At the PBE force theorem, mean field level, Sr2CrRuO6 (space group I4/m) (transition: Curie) shows a mean-field Curie temperature by the force theorem of 818 K.

According to PBE linear response, LuMn2B2 (space group I4/mmm) (transition: Néel) has a Curie-Weiss temperature by linear response of -209 K and a magnon bandwidth by linear response of 391 meV.

At the r2SCAN+U level, Lu5Cr3O12 (space group Pmc21) shows a magnetic moment of 0.00 μB per atom.

At the DFT-r2SCAN level, Yb3SnN (space group Pm-3m) shows a density of 9.93 g/cm³, an energy above competing phases of -89 meV/atom, a cohesive energy of 4.03 eV/atom and a states at Fermi level of 2.63 per eV per atom.